When the In0.5Ga0.5As0.9375Sb0.0625/Al0.5625Ga0.4375As0.4375Sb0.5625 interface, pseudomorphic on In0.75Ga0.25As(001) is calculated with HSE06 + spin-orbit coupling, the ΔEc (Al0.5625Ga0.4375As0.4375Sb0.5625 relative to In0.5Ga0.5As0.9375Sb0.0625) is 0.992 eV, the ΔEv (In0.5Ga0.5As0.9375Sb0.0625 relative to Al0.5625Ga0.4375As0.4375Sb0.5625) is -0.0683 eV, the computed energy gap of In0.5Ga0.5As0.9375Sb0.0625 is 0.414 eV and the computed energy gap of Al0.5625Ga0.4375As0.4375Sb0.5625 is 1.34 eV.

We ran r2SCAN meta-GGA on YZr4N2 (space group R-3m) and found that its bulk modulus B is 129 GPa.

We ran r2SCAN+rVV10 with HSE06 band edges on a cubic HfRu(110)/monoclinic B4C(010) stack (remark: this method failed a lab check: a barrier's change between two metals on one substrate) and found that its ΦBn is 2.44 eV and its ΦBp is 1.34 eV.

We ran r2SCAN+rVV10 on Sc5Ti6B10C6 (space group P3m1) and found that its G is 201 GPa and its Young modulus is 463 GPa.

We ran r2SCAN meta-GGA on PbSn3O8 (space group P2/m) and found that its mass density is 7.61 g/cm³, its energy above the lowest-energy combination of other phases is 12 meV/atom and its atomisation energy per atom is 4.57 eV per atom.

We ran r2SCAN meta-GGA on Ta4NiP (space group P4/nbm) and found that its atomic volume is 15.4 A^3/atom.

When a hexagonal AlN(11-20)/orthorhombic Ca2SiO4(010) stack is calculated with r2SCAN+rVV10, the work of separation W_sep is 1.62 J m-2, the minimum interfacial distance is 1.76 Å and the interface dipole (ID) is 1.01 eV.

When rhombohedral RbSmSe2(10-14)/rhombohedral RbHoSe2(10-14) is calculated with r2SCAN+rVV10 with HSE06 band edges (remark: 4f levels left out), the ΔEv (RbSmSe2 relative to RbHoSe2) is 0.0175 eV and the ΔEc (RbSmSe2 relative to RbHoSe2) is -0.0351 eV.

When Pm-3m RuAl(110) on R3c Ag3AsSe3(11-20) is calculated with r2SCAN+rVV10, the minimum interfacial distance is 2.42 Å and the interface dipole (ID) is 0.0537 eV.

We ran r2SCAN+rVV10 on Fm-3m Th(110) on P63mc AlN(11-20), fit 3 and found that its minimum interfacial distance is 2.28 Å and its interface dipole (ID) is -0.484 eV.

When a cubic NaCl(100)/rhombohedral Bi2Te3(0001) stack is calculated with r2SCAN+rVV10, the work of separation W_sep is 0.218 J m-2, the minimum interfacial distance is 3.40 Å and the interface dipole (ID) is 0.0220 eV.

We ran r2SCAN meta-GGA on Mn3Fe3Co2Ni4 (space group Pmm2) and found that its mass density is 7.94 g/cm³, its energy above the lowest-energy combination of other phases is 47 meV/atom, its atomisation energy per atom is 4.50 eV per atom and its density of states at the Fermi level is 0.77 per eV per atom.

We ran r2SCAN+rVV10 with HSE06 band edges on monoclinic ZrS3(001)/cubic In2O3(110) and found that its ΔEv (ZrS3 relative to In2O3) is -0.215 eV and its ΔEc (ZrS3 relative to In2O3) is -0.851 eV.

When a δ-Ni2Si(001)/rhombohedral InF3(10-14) stack is calculated with r2SCAN+rVV10 (remark: this method failed a lab check: work of separation), the work of separation W_sep is 1.95 J m-2.

When P63mc ZnO(11-20) on I4/mcm Ba3SiO5(110) is calculated with r2SCAN+rVV10 with HSE06 band edges, the ΔEv (ZnO relative to Ba3SiO5) is -0.435 eV and the ΔEc (ZnO relative to Ba3SiO5) is -2.85 eV.

When a hexagonal Ti(0001)/cubic Li3Sb(111) stack is calculated with r2SCAN+rVV10, the minimum interfacial distance is 2.60 Å and the interface dipole (ID) is 2.26 eV.